First-principles data

At the HSE06 level, Co$_{2}$PdNi [P-6m2, hexagonal] (remark: doubtful: it includes the strain energy of another functional's geometry) shows a formation enthalpy of 0.04 eV per atom.
At the PET-MAD-S 1.6 (machine-learned potential) level, GaAl$_{3}$BAs$_{5}$ [Imm2, orthorhombic] shows a formation enthalpy of -0.35 eV per atom.
According to HSE06, ScMnPt$_{2}$ [I4/mmm, tetragonal] (remark: doubtful: it includes the strain energy of another functional's geometry) has a formation enthalpy of -1.13 eV per atom.
According to N12, Ca$_{2}$AlGaO$_{5}$ [P1, triclinic] (remark: doubtful: it includes the strain energy of another functional's geometry) has a formation enthalpy of -2.70 eV per atom.